crystal  case  theory  remark  ¹⁷O quadrupolar coupling constant C_Q [MHz]  η (EFG)
a-InGaZnO4 (cooling rate 3 K/ps)  O atom (bonded to 2 Ga and 2 Zn; 3.43 Å from the defect) at an O vacancy (charge 0; the missing O was bonded to 2 In and 1 Ga; nearest metals Ga at 1.5 Å, In at 1.8 Å, In at 2.4 Å, Zn at 3.2 Å and Zn at 3.2 Å)  r2SCAN  such values missed their lab check; a learned potential made the glass  3.30  0.55